Calculated properties

## trigonal MoSTe (P-3m1), neutral Te-on-Mo antisite, biaxially strained by +3% in the (0001) plane (ordered-cell indices), supercell of 24 atoms
rev-vdW-DF2 results
mean outward relaxation of the nearest neighbours around the defect: 0.227 Å
largest displacement magnitude among host-lattice atoms: 0.320 Å

## α-lithium aluminum oxide (R-3m), neutral Al vacancy, supercell size: 52 atoms
GGA-PBEsol results
mean outward relaxation of the nearest neighbours around the defect: 0.119 Å
largest displacement magnitude among host-lattice atoms: 0.123 Å